First-principles data

Formula & Symmetry & Case & Method & Remark & Result \\
\hline
clean Si(001) 2×1 & - & reaction SiH3CH3(g) → SiH2CH3* + H* (dissociative adsorption) at neighbouring atoms of two dimers in one row (bare Si and bare Si), 2.36 nm² surface cell & RPBE//r2SCAN+rVV10 & r2SCAN+rVV10 missed its lab check on barriers; a state with two lone dangling bonds may have a lower, spin-polarized form & energy barrier measured from the adsorbed state 0.34 eV; relative energy of the transition state (zero = separated reactants) 0.41 eV; activation energy of the reverse reaction 1.78 eV; max(E$_j$ − E$_i$) over all states i and later states j of the reaction path 0.41 eV \\
InGaZnO$_4$ in a low-density amorphous state at 5.24 g/cm³ & - & Zn atom (bonded to 4 O at 1.99 to 2.03 Å), sample 7, generated by quenching, no defect introduced & LAK on r2SCAN geometries & such values missed their lab check; a learned potential made the glass & electric quadrupole interaction constant C_Q(⁶⁷Zn) -19.5 MHz \\
ThCr2Si2-type YIr$_2$Si$_2$ & - & r2SCAN lattice parameters and atomic positions & LAK + Boltzmann transport with a constant mean free path & the same calculation in r2SCAN missed its lab check & ordinary R$_H$ (B ∥ a, B → 0, 295 K) 4.07 ×10⁻¹⁰ m³/C; ordinary weak-field Hall coefficient at 295 K with the field along the c axis (negative for electron-like carriers) 2.35 ×10⁻¹⁰ m³/C; direction-averaged ordinary low-field Hall coefficient R$_H$ at 295 K (negative for electrons) 3.50 ×10⁻¹⁰ m³/C \\
tantalum heminitride & P-31m & Ru solute, Δμ$_i$ ≤ 0 and vacancy E$_f$ ≥ 0 as the only bounds on the rich limits, no limits from other compounds & RPBE on r2SCAN geometries & the same calculation in r2SCAN missed its lab check & Ta-rich equilibrium activation enthalpy of diffusion via V_Ta, with its most stable site as the zero of energy 4.93 eV; equilibrium activation energy Q for diffusion via Ta vacancies in the N-rich limit, measured from its lowest-energy site 3.75 eV \\
titanium(III) nitride & Fm-3m & biaxial tension, ε$_{xx}$ = ε$_{yy}$, σ$_{zz}$ = 0, z ⊥ (110) & DFT-r2SCAN & run without spin, though a magnetic state lies lower at the highest stress & bond distance r_Ti–N (bond with the largest elongation, ε$_{biaxial}$ = 0%) 2.116 Å; bond distance r_Ti–N (bond with the largest elongation, ε$_{biaxial}$ = 0.8%) 2.133 Å; bond distance r_Ti–N (bond with the largest elongation, ε$_{biaxial}$ = 2%) 2.158 Å; bond distance r_Ti–N (bond with the largest elongation, ε$_{biaxial}$ = 4%) 2.200 Å; bond distance r_Ti–N (bond with the largest elongation, ε$_{biaxial}$ = 6%) 2.243 Å; bond distance r_Ti–N (bond with the largest elongation, ε$_{biaxial}$ = 8%) 2.285 Å \\
gaseous ZnMe(OEt) & - & name: ethoxo(methyl)zinc & binary-encounter-Bethe (BEB) theory on Hartree-Fock orbitals with an ωB97M-V threshold & not checked against measurements & total EI cross section (10 eV) 0.176 Å²; total EI cross section (12 eV) 0.714 Å²; total EI cross section (15 eV) 1.77 Å²; total EI cross section (20 eV) 4.41 Å²; total EI cross section (30 eV) 8.40 Å²; total EI cross section (50 eV) 12.0 Å² \\
Al(111) (clean surface) & - & Mo atom (in MoO2; bonded to 2 O, and to 9 Al of the surface) of the adsorbed product of the step MoO2Cl* → MoO2* + Cl* (earlier: MoO2Cl2 dissociates at its bond to Cl), areal coverage of 0.91 per square nanometer & r2SCAN ΔSCF on r2SCAN+rVV10 geometries & not checked against measurements; the product may have lower forms; less sure for a transition metal in a compound & Mo 3d5/2 core-level shift relative to Mo bonded to 2 O and 2 Cl in gas-phase MoO$_2$Cl$_2$ after adding the work function of the adsorbate-free surface -8.20 eV; ΔE$_{initial}$(Mo 3d5/2) relative to Mo bonded to 2 O and 2 Cl in MoO$_2$Cl$_2$(g), after adding the work function Φ of the adsorbate-free surface -4.12 eV; final-state (screening) part of the Mo 3d5/2 shift (relative to Mo bonded to 2 O and 2 Cl in gaseous MoO2Cl2, after adding the adsorbate-free surface's work function) -4.08 eV \\
β-Si3N4 & P63/m & C on Si's site next to interstitial H, net spin 0 μB at charge +1 and 1 μB at charge 0 & DFT-HSE06 & one charge is never the lowest (negative U) & E(+1/0) - E$_{VBM}$ 2.96 eV; E$_{CBM}$ - E(+1/0) 2.81 eV \\